Simulation summary

r2SCAN+rVV10 run on monoclinic As1 Pt1 S4 (space group C2/m) finished: energy per unit area required to peel a layer from the bulk = 20.2 meV/Å², per-atom exfoliation energy = 70 meV per atom, exfoliation energy from a more stable stacking = 20.6 meV/Å², monolayer DOS at E_F = 0.51 per eV per atom, monolayer work function = 5.36 eV
r2SCAN+rVV10 run on monoclinic Zn₃(AsO₄)₂·8H₂O (space group C2/m) finished: energy per unit area required to peel a layer from the bulk = 39.9 meV/Å², per-atom exfoliation energy = 50 meV per atom, exfoliation energy of the unrelaxed monolayer = 62.1 meV/Å², monolayer ionization potential = 6.65 eV
r2SCAN+rVV10 run on tetragonal Ba2 Ir2 Si1 Sn1 (space group P4mm) finished: energy per unit area required to peel a layer from the bulk = 38.2 meV/Å², per-atom exfoliation energy = 115 meV per atom, monolayer DOS at E_F = 0.78 per eV per atom, ΔV_vac across the monolayer = 0.07 eV, monolayer total magnetic moment = 0.87 μB per formula unit
r2SCAN+rVV10 run on AcBrClF (space group R3m) finished: energy per unit area required to peel a layer from the bulk = 11.3 meV/Å², per-atom exfoliation energy = 46 meV per atom, ΔV_vac across the monolayer = 0.23 eV, layer thickness between outermost atomic planes = 3.79 Å
r2SCAN+rVV10 run on monoclinic CH₃KO₄S (space group P2₁/c) finished: energy per unit area required to peel a layer from the bulk = 15.7 meV/Å², per-atom exfoliation energy = 20 meV per atom, monolayer ionization potential = 5.92 eV, monolayer EA = 0.21 eV
r2SCAN+rVV10 run on monoclinic Ba6 P1 Pt2 (space group C2/m) finished: energy per unit area required to peel a layer from the bulk = 32.2 meV/Å², per-atom exfoliation energy = 196 meV per atom, monolayer DOS at E_F = 0.55 per eV per atom, monolayer work function = 2.65 eV, layer thickness between outermost atomic planes = 3.30 Å
r2SCAN+rVV10 run on monoclinic Cr1 Ga1 Se3 (space group P2₁/m) finished: energy per unit area required to peel a layer from the bulk = 15.9 meV/Å², per-atom exfoliation energy = 37 meV per atom, exfoliation energy from a more stable stacking = 17.4 meV/Å², monolayer ionization potential = 5.80 eV, monolayer EA = 4.76 eV
r2SCAN+rVV10 run on monoclinic As2 O3 (space group P2₁/c) finished: energy per unit area required to peel a layer from the bulk = 17.4 meV/Å², per-atom exfoliation energy = 64 meV per atom, monolayer ionization potential = 6.31 eV, monolayer EA = 1.93 eV